r²SCAN run on orthorhombic Ba2 S6 Sn1 Te1 [Pmn21] finished: formation energy = -1.13 eV per atom
GGA-PBEsol run on trigonal Ag1 Cu4 Ir1 [P3m1], uniaxial strain ∥ [11-20]: +3% finished: strain energy = 4.953 meV atom⁻¹, uniaxial stress (tension positive) = 4.216 GPa